Computed values

Within r2SCAN ΔSCF, a metal with a share of the trapped electrons at an O vacancy holding one H (charge -1; with two electrons trapped on metals) in amorphous Ga-Zn oxide (Ga:Zn = 1:5) (remark: not checked against measurements; a learned potential made the glass; without the cell's charged background, about 0.2 eV higher per unit of positive charge; some sites may ionize in a larger cell; some sites aren't minima in HSE06; most sites are probably less stable than at charge +1) is found to have an average Zn 2p binding energy shift for 31 sites occupied by Zn, with respect to the Zn average in the defect-free film of -0.05 eV, a lowest Zn 2p chemical shift from the mean zinc binding energy in the defect-free film (31 sites where the atom is zinc) of -0.61 eV, a highest Zn 2p core-level shift among 31 Zn sites, relative to the mean Zn 2p binding energy of the defect-free film of 0.61 eV, a site-averaged Zn 2p CLS in 2-fold oxygen coordination (3 sites, site BE minus mean Zn BE in the defect-free film) of 0.10 eV, a ΔE_B(Zn 2p) averaged over the 6 sites with a first coordination shell of 2 O and 1 H, measured from the mean Zn value in the film without defects of 0.20 eV and a site-averaged Zn 2p CLS in 3-fold oxygen coordination (19 sites, site BE minus mean Zn BE in the defect-free film) of -0.16 eV.
Within ωB97M-V//ωB97X-D3(BJ), the gas-phase oxidative addition of H2O to Ir(Me-amd)(CO)2 to give IrH(Me-amd)(OH)(CO)2 (Me-amd: N,N'-dimethylacetamidinate) is found to have a transmission coefficient κ (Eckart tunneling, highest TS, 100 °C) of 4.5, a transmission coefficient κ (Eckart tunneling, highest TS, 200 °C) of 2.3, a transmission coefficient κ (Eckart tunneling, highest TS, 300 °C) of 1.7 and a transmission coefficient κ (Eckart tunneling, highest TS, 400 °C) of 1.5.
The band of the symmetric C-H stretch of CH2 bonded to C and N (2 modes per cell) at the reacting site after the step O-H* + SiMe3(NEt2) → O-SiMe2(NEt2)* + CH4 on amorphous SiO2 with 4.1 OH per nm² (1.5 nm² cell) was studied in rev-vdW-DF2 (remark: not checked against measurements; one small patch, and a learned potential made the glass; the product may have lower forms), where its absolute IR intensity A per cell (E-field perpendicular to the surface) equals 12 km/mol.
Within HSE06 on r2SCAN geometries, an O atom (bonded to 2 In, 1 Ga and 1 Zn at 1.85 to 2.28 Å) in amorphous In-Ga-Zn-O (In:Ga:Zn = 5:1:6) (melt-quench model no. 7, without defects) (remark: such values missed their lab check; a learned potential made the glass) is found to have a ¹⁷O C_Q of -2.04 MHz.
Within rev-vdW-DF2, the reaction Ir(cod)(Cp)* → Ir(cyclo[CCH2CH2CHCHCH2CH2CH])(Cp)* + H* on Ir(211) precovered with 1.6 (Cp) per nm² (1.82 nm² cell, cod: 1,5-cyclooctadiene) (remark: this method missed its lab check on clean surfaces' barriers; the barrier may be far too high, as the path may not begin at the reactant's lowest pose; the clean surface was searched harder than the layer) is found to have a ΔE_a,app (covered − clean), with gas-phase reference states of 0.69 eV.
the reaction RhCl(CO)2* + H* → Rh(CO)2* + HCl* on Si-terminated MnP-type RhSi(011) (axes b < a < c) precovered with 12.6 H per nm² (lateral cell area: 1.58 nm²) was studied in r2SCAN+rVV10//rev-vdW-DF2 (remark: the same calculation in rev-vdW-DF2 missed its lab check on clean surfaces' barriers; the layer rearranges into a higher form than its reference, and a lower one may exist; it may split as it lands), where its E_a relative to separately adsorbed reactants equals 1.53 eV.
a substrate-free Hf0.5Zr0.5O2 film 6 cation layers thick, cut parallel to the (101) plane of the tetragonal P42/nmc crystal (Miller indices for a 3.6 × 3.6 × 5.2 Å cell, alternating Hf and Zr planes, unpassivated, 2 Dy_Hf + 1 V_O per 45 Å² cell, dopants in the surface cation layer) was studied in r2SCAN+rVV10 (remark: not checked against measurements; the doped film is only metastable; the k-mesh can miss a band edge; 4f levels left out), where its IP (surface near the dopants) equals 6.93 eV, its far-side ionization potential (IP) equals 7.06 eV, its depth of the conduction band minimum below the vacuum level of the face near the dopants equals 2.65 eV, its EA (far face) equals 2.77 eV and its calculated band-gap energy (counting any surface states) equals 4.29 eV.
a Sn adatom on Cu(111) was studied in r2SCAN+rVV10 (remark: this method missed its lab check on metal adatoms), where its adsorption energy referenced to the isolated gas-phase atom (negative if bound) equals -3.612 eV.
Within HSE06 ΔSCF on r2SCAN+rVV10 geometries, a Ti atom (in C6H18N3Ti; bonded to 3 N, and to 2 O of the surface) of the adsorbed product of the step O-H* + Ti(NMe2)4 → O-Ti(NMe2)3* + HNMe2 on hydroxylated (-111) face of monoclinic-phase ZrO2 bearing 4.5 bridging OH groups per square nanometer (0.75 nm⁻² coverage) (remark: its lab check passed, but had no case like this; its calibration, in a metal, may not carry over; the product may have lower forms; less sure for a transition metal in a compound) is found to have a binding energy E_b of the titanium 2p3/2 level with respect to the vacuum level of the surface without adsorbates (calibrated to one measured line) of 460.80 eV.
La/Gd co-doped Hf0.5Zr0.5O2 (3.12/3.12 cat.%, antipolar o-phase, Pbca) with 1.56% of its O sites vacant for charge balance (0 GPa, Hf15Zr15LaGdO63 quasirandom supercell, single configuration) was studied in r2SCAN+rVV10 (remark: not checked against measurements), where its shortest edge length of the pseudo-cubic unit cell equals 5.031 Å, its middle pseudocubic lattice parameter equals 5.102 Å and its largest of the three pseudocubic cell lengths equals 5.264 Å.
The band of the Si-N stretch of NH2 bonded to Si (3 modes per cell) at the reacting site before the step N-H* + SiMe3(NMe2) → N-SiMe3* + HNMe2 on NH2/H-terminated Si(100)-(2×1) (one of each per dimer, all NH2 on the same side of the dimer row) (A_cell = 1.2 nm²) was studied in PBEsol, where its intensity-weighted harmonic frequency ΣI_iω_i/ΣI_i equals 797 1/cm.
Within r2SCAN+rVV10, a one-layer AgScP2S6 sheet adopting the CuInP2S6 structure (up-polarized, optimized from a polar initial structure) (remark: it has no polar well) is found to have a cell parameter a of 6.160 Å.
Within binary-encounter-Bethe (BEB) theory on G0W0 levels//ωB97X-D3(BJ), gaseous BH3(OMe2) (name: (dimethyl ether)trihydridoboron) (remark: this method missed its lab check) is found to have a peak total electron-impact ionisation cross-section of 11.0 Å².
the reaction Mo(CH2CHCH2)Cp(CO)* → Mo(CH2CHCH2)(CO)* + (Cp)* on Mo(111) was studied in harmonic transition-state theory on optB88-vdW//rev-vdW-DF2 (remark: the same calculation in rev-vdW-DF2 missed its lab check on barriers; an adsorbate's ring lies on the surface, and has nearly left its metal; DFT didn't follow the whole path), where its log10 of the forward rate constant in s⁻¹ at 200 °C equals 9.7, its log10 of the forward rate constant in s⁻¹ at 300 °C equals 10.4 and its log10 of the forward rate constant in s⁻¹ at 400 °C equals 10.9.
a regular As-As bond with added N near the interface of Al2O3 on As-terminated In0.5Ga0.5As(001) (1.2 Å into the In0.5Ga0.5As from interface 1, the upper As-terminated (001) face of In0.5Ga0.5As against Al2O3) was studied in HSE06 (remark: one site in one model; includes a wider rearrangement of the stack; not checked against measurements), where its binding energy E_b referenced to an isolated N atom, positive for a bound state, with the defect charge unchanged at +1 equals 3.79 eV, its binding energy E_b referenced to an isolated N atom, positive for a bound state, with the defect charge unchanged at 0 equals 3.38 eV and its binding energy relative to an isolated N atom (positive if bound) with the Fermi level at the valence band maximum of In0.5Ga0.5As equals 3.61 eV.
A Zn atom (bonded to 4 O; 2.95 Å from the defect) at interstitial H (charge -1; as H on metal; nearest metals Zn at 1.6 Å, Zn at 1.7 Å, Zn at 2.9 Å, Zn at 3.1 Å and Zn at 3.2 Å) in amorphous In-Ga-Zn-O (In:Ga:Zn = 1:3:6) was studied in r2SCAN (remark: not checked against measurements; a learned potential made the glass; usually not the lowest form at this charge; includes a lasting rearrangement of the glass; without the cell's charged background, about 0.2 eV higher per unit of positive charge; with the core hole its sign may differ), where its initial-state ΔBE(Zn 1s) vs. the Zn mean in the defect-free film equals 0.00 eV and its ΔE_B(Zn 1s, initial state) with respect to the same site in the defect-free cell equals 0.08 eV.
Within harmonic transition-state theory on r2SCAN+rVV10//rev-vdW-DF2, dissociation of adsorbed W(C6H6) into W* and C6H6* on W(110) (remark: the same calculation in rev-vdW-DF2 missed its lab check on barriers) is found to have a log₁₀(k_−1/s⁻¹), reverse step, per site with θ = 1 for each reacting adsorbate, T = 300 °C of 7.2.
A S-vacancy complex (S_{Ge}–V_{Ge}) in diamond-cubic Ge (at the measured lattice, charge -1, spin 1/2, about Cs symmetry, nucleus: Ge with 4 Ge at 2.46 to 2.53 Å, 2.53 Å from the atom with the most spin, mean of 2 alike) was studied in HSE06 (remark: probably depends on the cell's size; sensitive to the k-mesh; the isotropic part lacks core polarization), where its ⁷³Ge Fermi contact hyperfine interaction equals -28.7 MHz and its uniaxial part (A∥ − A_iso)/2 of the Ge-73 hyperfine tensor equals -3.54 MHz.
The Na-H pair (Na_{Ca}–H_{i}) in cubic CaF2 (charge 0, C2v symmetry, atom: the defect's Na, with 1 H and 8 F as neighbours) was studied in r2SCAN, where its ω_E (stiffest axis, all other atoms clamped) equals 260 1/cm, its Einstein-oscillator wavenumber ν̃_E for one atom vibrating along its second-stiffest axis in an otherwise rigid lattice equals 206 1/cm and its lowest vibrational wavenumber from the single-atom partial Hessian (all other atoms frozen) equals 157 1/cm.
Within r2SCAN, the 13 O atoms (those within 4 Å of the defect) at an O vacancy (charge 0; the missing O was bonded to 3 Ga; nearest metals Ga at 1.4 Å, Ga at 1.5 Å, Ga at 2.3 Å, Ga at 3.3 Å and Ga at 3.3 Å) in amorphous-phase Ga2O3 (remark: not checked against measurements; a learned potential made the glass) is found to have an average initial-state O 1s BE shift vs. the same atoms in the defect-free cell of -0.05 eV.
Si on Hf's site next to a vacancy of O in monoclinic HfO2 (P21/c) (on the O site with 3 Hf neighbours at a mean 2.08 Å, net spin 0 μB at charge -2 and 1 μB at charge -3, in a metastable form at charge -2) was studied in HISS (remark: it has rearranged away from the named sites; one charge is never the lowest (negative U)), where its configuration coordinate displacement ΔQ for the -2/-3 transition equals 4.59 amu^½ Å and its largest atomic displacement between the -2 and -3 charge states equals 0.50 Å.
Within RPBE//r2SCAN+rVV10, the reaction Bi (adatom) + Ge (top layer) → Bi (top layer) + Ge (adatom) (incorporation of an adatom) on adsorbate-free Ge(001)-(2×1) (lateral cell area of 2.56 nm²) (remark: not checked against measurements) is found to have a ΔE_inc (negative if favourable) of -0.25 eV.
An In atom (with a share of the trapped electrons; neighbours O at 2.09, 2.27, 2.30 and 2.61 Å; nearest metal In at 2.80 Å; 1.85 Å from the defect) at an O vacancy (charge 0; the missing O was bonded to 3 In; nearest metals In at 1.9 Å, In at 2.0 Å, In at 2.3 Å, In at 2.5 Å and In at 3.4 Å) in amorphous-phase In2O3 was studied in HSE06 ΔSCF on r2SCAN geometries (remark: not checked against measurements; a learned potential made the glass; it may ionize in a larger cell; includes a lasting rearrangement of the glass), where its E_B(In 3d) − ⟨E_B(In 3d, defect-free film)⟩ equals -0.13 eV.
Within ωB97X-D3(BJ), the protolytic ligand substitution of Ti(CH3)Cl3(g) with CH3CH(CH3)OH(g) that produces Ti(CH3CH(CH3)O)(CH3)Cl2(g) and releases HCl(g) is found to have a Ti-O distance (new bond, first product) of 1.73 Å, a Mayer bond order of the new Ti-O bond in the first product of 1.15, a Hirshfeld charge of Ti in the first product of 0.49 e, a length of the new hydrogen–chlorine bond in the second reaction product of 1.28 Å and a MBO(H–Cl) for the new bond in the second product of 0.99.